We ran DFT-PBEsol on HfZrO2 [P321, no. 150] and found that its formation energy is -2.73 eV per atom.

We ran BEEF-vdW on ScTe2(100) [Immm, no. 71] (11.7 Å slab) and found that its work function is 4.93 eV.

We ran DFT-PBEsol on Ga4NPAs2 [I-42m] and found that its elastic constant C44 is 67.04 GPa, its Poisson's ratio (Hill average) is 0.256, its Vickers hardness (empirical estimate) is 7.966 GPa, its longitudinal speed of sound in a polycrystal is 5.525 km/s, its transverse speed of sound in a polycrystal is 3.164 km/s and its elastic Debye temperature is 394.6 K.

We ran DFT-r2SCAN on a Hf atom occupying a Ti lattice site (site 1 of 3) in Ti5Ga2N3 [R-3m, no. 166] (20% Hf substitution) and found that its density of states within about 0.4 eV of the Fermi level is 0.434 states/eV per atom.

We ran r2SCAN+rVV10 on V3C(010) [Pnma, no. 62] (9.8 Å slab) and found that its work function is 4.13 eV.

When FeCo2Ni2 [P-1, no. 2] is calculated with SOGGA, the density of states within about 0.4 eV of the Fermi level is 1.138 states/eV per atom, the spin polarisation near the Fermi level is -55.17 % and the largest spin moment on one atom is 2.484 μB.

When Rb2PdF6(111) [Fm-3m, no. 225] (14.8 Å slab) is calculated with BEEF-vdW, the electron affinity is 4.81 eV.

We ran r2SCAN+D3(BJ) on the (101) surface of Y2ScGe2 [P4/mbm] (9.1 Å film) and found that its theoretical band gap is 0.00 eV.

We ran PET-OMat-S (machine-learned potential) on MgAgBi(001) [P4/nmm, no. 129] (13.7 Å slab) and found that its surface energy is 0.20 J/m².

We ran DFT-HSE06 on lanthanum diarsenide (LaAs2) [P21/c, no. 14] and found that its theoretical smallest direct gap is 1.220 eV.

When an Au atom occupying a Cu lattice site (site 1 of 2) in PtCu6Zn [P-6m2, no. 187] (substituted fraction x = 1/18) is calculated with DFT-r2SCAN, the lattice constant a is 5.197 Å, the lattice constant c is 4.254 Å, the mean distance from the doped site to its 12 nearest neighbours is 2.657 Å and the change in volume per atom is 2.325 %.

We ran DFT-PBEsol on VGeO4 [I41md, no. 109] and found that its elastic constant C44 is 138.5 GPa, its highest zone-centre vibration of the computed cell is 768.0 cm⁻¹, its largest spin moment on one atom is 0.842 μB, its Poisson's ratio (Hill average) is 0.290, its longitudinal speed of sound in a polycrystal is 8.526 km/s and its transverse speed of sound in a polycrystal is 4.638 km/s.

When Ta2Mo(110) [I4/mmm, no. 139] (9.1 Å slab) is calculated with DFT (LDA), the theoretical band gap is 0.00 eV.

We ran vdW-DF2 on a Ba atom occupying a Sr lattice site in Sr2IrPt3Ge4 [C222, no. 21] (substituted fraction x = 1/6) (remark: doubtful: it includes the strain energy of another functional's geometry) and found that its substitution energy is 0.13 eV.

When Rh4PtGa5 [P4/mmm, no. 123] is calculated with DFT-PBEsol, the bulk modulus is 206 GPa.

We ran PET-OMat-S (machine-learned potential) on Hf3Ti3Mo2N8 [P2/m, no. 10] and found that its formation energy is -1.38 eV per atom.

We ran MGGAC on Na4In3RhSe8 [R-3m, no. 166] (remark: doubtful) and found that its hole mass (harmonic mean over directions) is 0.981 m_e.

When YWO4(010) [Cmmm, no. 65] (10.3 Å slab) is calculated with DFT-PBEsol, the work function is 3.75 eV.

When SrMg5TeSe5 [P1, no. 1] is calculated with PET-OMAD-S+D3(BJ) (machine-learned potential), the transverse speed of sound in a polycrystal is 2.827 km/s and the elastic Debye temperature is 334.6 K.

We ran DFT-r2SCAN on SrAu2AgZn2(10-10) [P-3m1, no. 164] (11.6 Å slab) (remark: doubtful) and found that its density of states within about 0.2 eV of the Fermi level is 0.373 states/eV per atom.

When Ni3Cu4 [R3m, no. 160] is calculated with DFT-r2SCAN, the lattice constant a is 2.492 Å and the lattice constant c is 42.96 Å.

When the (10-10) surface of LaPdGa [P-62m] (18.6 Å film) is calculated with DFT-PBEsol, the density of states within about 0.2 eV of the Fermi level is 0.712 states/eV per atom.

We ran DFT-PBEsol on Ca2Fe2Ge2N(010) [C2/m, no. 12] (3.9 Å slab) and found that its theoretical band gap is 0.00 eV.

When the (010) surface of La6AgIn5 [Cmmm] (8.2 Å film) is calculated with DFT-r2SCAN, the surface energy is 0.82 J/m².